Simulation summary

a single Rh adatom on monolayer 1T-HfS2; r2SCAN+rVV10; nearest-neighbour distance to S at the saddle point for the most facile hop 2.26 angstrom; elevation above the unadsorbed surface's outermost atom at the activated state of the easiest hop 0.32 angstrom; net Bader charge at the saddle point of the lowest-energy hopping path -0.01 e; abs(μ_spin) on the adatom (Hirshfeld, easiest-hop saddle) 0.70 Bohr magnetons
single Zn atom adsorbed on monolayer 1T-ZrS2; r2SCAN+rVV10 (remark: may depend on the cell and k-mesh); nearest-neighbor S distance at the lowest-energy site 2.23 angstrom; vertical adatom height in the most favourable adsorption site, referenced to the clean surface's outermost atom 0.74 angstrom; Bader charge at the preferred adsorption site 0.94 e; adatom spin moment magnitude (Hirshfeld) at the preferred adsorption site 0.03 Bohr magnetons
single Ga adatom on one-layer WS2; r2SCAN+rVV10; nearest-neighbour distance to S at the saddle point for the most facile hop 2.69 angstrom; elevation above the unadsorbed surface's outermost atom at the activated state of the easiest hop 2.18 angstrom; net Bader charge at the saddle point of the lowest-energy hopping path 0.53 e; abs(μ_spin) on the adatom (Hirshfeld, easiest-hop saddle) 0.27 Bohr magnetons